Calculated properties

Formula, Space group, Case, Method, Remark, Result
cubic Sc2O3, Ia-3, "Al on Sc's site next to Zr on Sc's site, in its lowest form at each charge", DD-r2SCAN, not checked against measurements, charge-state transition level (0/-) referenced to the VBM 5.82 eV; pressure coefficient of the (0/-1) charge transition level with respect to the valence band edge 17 meV/GPa; pressure coefficient of the depth of the (0/-1) charge transition level below the conduction band edge -9 meV/GPa
single P-for-S substitution in a freestanding 2H-WS2 monolayer strained in plane to εxx = εyy = +2%, -, -, r2SCAN+rVV10, such values missed their lab check, charge-state transition level (0/-) referenced to the VBM 0.52 eV; charge-state transition level (0/-) under the CBM 0.95 eV; CTL (0/-1) w.r.t. vacuum -5.30 eV
m-ZrO2, -, "platinum at the zirconium position, overall spin moment 2 μB when the defect charge is +2, 1 μB when it is +1", DD-r2SCAN, the same atoms are lower as another defect; the host itself traps this carrier about as well, charge-state transition level (2+/+) referenced to the VBM 0.60 eV; charge-state transition level (2+/+) under the CBM 5.41 eV
MgZnO2, Pmc21, "interstitial Pt, an ordered alloy", HSE, "a lower state may be missing; spin-orbit coupling matters here, and is left out; less sure for a partly filled d or f shell; the host's gap may be too narrow; this method missed its lab check", charge-state transition level (2+/+) referenced to the VBM 1.57 eV; charge-state transition level (2+/+) under the CBM 2.30 eV; charge-state transition level (+/0) referenced to the VBM 1.98 eV; charge-state transition level (+/0) under the CBM 1.89 eV
Al8SbAs7, #216, "tin at the aluminum position, ordered alloy, 16e site, 4 As neighbours at a mean 2.48 Å", HSE, this method missed its lab check, charge-state transition level (+/0) referenced to the VBM 1.62 eV; charge-state transition level (+/0) under the CBM 0.05 eV
cubic La2O3, Ia-3, interstitial Pd, G₀W₀@r2SCAN + r2SCAN relaxation energies, a lower state may be missing; the guest may have taken a host atom's site; less sure for a partly filled d or f shell; r2SCAN misplaces the host's 4f levels; a charge may not be stable; the host's gap may be too narrow; not converged with the cell's size; not checked against measurements, charge-state transition level (2-/3-) referenced to the VBM 5.10 eV
wurtzite GaN, P63mc, "Si on Ga's site next to a vacancy of Ga, net spin 1 μB at charge +1 and 2 μB at charge 0", r²SCAN, the spin is unsure; may be a broken-symmetry spin state; this method missed its lab check, charge-state transition level (+/0) referenced to the VBM 0.38 eV; charge-state transition level (+/0) under the CBM 1.98 eV
β-Ga2O3, C2/m, "Be on Ga's site, on the Ga site with 4 O neighbours at a mean 1.84 Å, net spin 1 μB at charge 0 and 0 μB at charge -1", HISS, this method missed its lab check, charge-state transition level (0/-) referenced to the VBM 1.88 eV; charge-state transition level (0/-) under the CBM 3.51 eV
α-Al2O3, -, "germanium–silicon complex (Ge_Al–Si_Al), lowest-energy configuration for each charge state", r²SCAN, the pair may not be bound; its two charges lie on unlike sites or axes; not checked against measurements, charge-state transition level (2+/0) referenced to the VBM 4.32 eV; pressure coefficient of the (+2/0) charge transition level with respect to the valence band edge 26 meV/GPa; pressure coefficient of the depth of the (+2/0) charge transition level below the conduction band edge 23 meV/GPa
β-Si3N4, #176, "carbon–hydrogen complex (C_N–H_i), N site surrounded by 3 Si atoms averaging 1.73 Å away, m_tot(q = +2) = 0 μB, m_tot(q = +1) = 1 μB, q = +1 not in its ground-state configuration", HISS, one charge is never the lowest (negative U); the pair isn't bound at some charges; this method missed its lab check, charge-state transition level (2+/+) referenced to the VBM 0.73 eV; charge-state transition level (2+/+) under the CBM 5.90 eV
stibnite (Sb2S3), -, "carbon at the sulfur position, Wyckoff position 4c, coordinated by 3 Sb at an average distance of 2.72 Å", DD-RSH-CAM, -, charge-state transition level (2+/0) referenced to the VBM 0.94 eV; charge-state transition level (2+/0) under the CBM 0.87 eV; charge-state transition level (0/2-) referenced to the VBM 0.97 eV; charge-state transition level (0/2-) under the CBM 0.85 eV
rutile SnO2, #136, "tantalum–vacancy complex (Ta_Sn–V_Sn), lowest-energy configuration for each charge state", r²SCAN, not checked against measurements, charge-state transition level (2-/3-) referenced to the VBM 1.23 eV; pressure coefficient of the (-2/-3) charge transition level with respect to the valence band edge 10 meV/GPa; pressure coefficient of the depth of the (-2/-3) charge transition level below the conduction band edge 44 meV/GPa
cubic diamond (C), -, "nitrogen–sulfur complex (N_C–S_C), lowest-energy configuration for each charge state", DD-r2SCAN, -, charge-state transition level (2+/+) referenced to the VBM 0.80 eV; pressure coefficient of the (+2/+1) charge transition level with respect to the valence band edge 3 meV/GPa; pressure coefficient of the depth of the (+2/+1) charge transition level below the conduction band edge 2 meV/GPa
Co on Zr's site in free-standing monolayer 1T-ZrS2, -, -, dielectric-dependent range-separated hybrid r2SCAN, the defect holds the carrier little better than the perfect sheet does; a charge is only barely stable; such values missed their lab check, charge-state transition level (2+/+) referenced to the VBM 0.30 eV; charge-state transition level (2+/+) under the CBM 2.55 eV; CTL (+2/+1) w.r.t. vacuum -7.20 eV
self-trapped holes (a peroxide at charge +2) in amorphous InGaZnO4 (cooled at 270 K/ps), -, mean over sites at the top of the valence band, HSE, "a learned potential made the glass; not checked against measurements, and a related check on crystals missed", charge-state transition level (2+/0) referenced to the VBM 0.82 eV
Cu2O, Pn-3m, Ir on Cu's site, r2SCAN with HSE06 band edges, "spin-orbit coupling matters here, and is left out; less sure for a partly filled d or f shell; a charge may not be stable", charge-state transition level (-/2-) referenced to the VBM 1.91 eV; charge-state transition level (-/2-) under the CBM 0.12 eV